Computed values

Formula; Space group; Method; ΔE_f [eV atom⁻¹]
C18H14N4; P-1; r2SCAN+rVV10; 0.10
tetragonal ZnInGa6; P4/mmm, no. 123; r2SCAN; 0.14
orthorhombic Ca2Ni5Ga4; Fmmm, no. 69; r2SCAN; -0.43
apatite-type Ba5(PO4)3Cl; -; r2SCAN; -3.15
cubic Pt3Bi2S2; I213, no. 199; r2SCAN; -0.38
orthorhombic Ra2YCu2CoO7; Pmmm, no. 47; r2SCAN+U; -2.10
orthorhombic SrMnAl4; Pmma, no. 51; r2SCAN; -0.22
tetragonal Fe5Rh4Pt; P4/mmm, no. 123; r2SCAN; -0.23
CeYb3S6; P21/m; r2SCAN+rVV10; -2.19
tetragonal MnGaNbO6; P42nm, no. 102; r2SCAN+U; -2.35
trigonal LiAgZrF6; P-31c, no. 163; r2SCAN; -3.19
monoclinic CsRb2PuI8; P2/m, no. 10; r2SCAN+rVV10; -1.37
orthorhombic BiScO3; Pcca, no. 54; r2SCAN; -2.48
hexagonal CaLaAu2Sb2; P63/mmc, no. 194; r2SCAN+rVV10; -0.99
tetragonal Mn11Pd21; P4/mmm, no. 123; r2SCAN; -0.44
BaCa3Ag2; C2/m; r2SCAN; -0.17
orthorhombic Rb2CdCl3F; Immm, no. 71; r2SCAN+rVV10; -2.17
triclinic C16H16F3NO4; P-1, no. 2; r2SCAN+rVV10; -0.40
orthorhombic CaLa5In6; Cmmm, no. 65; r2SCAN; -0.63
cubic Ag4InSb; F-43m, no. 216; r2SCAN; 0.09
AuSbSe; C2/c; r2SCAN+rVV10; -0.17
Nb5V5Ge6; Amm2; r2SCAN; -0.48
rhombohedral TlPuBr6; R-3, no. 148; r2SCAN+rVV10; -1.18
C6H6BrNO; P21/c; r2SCAN+rVV10; -0.05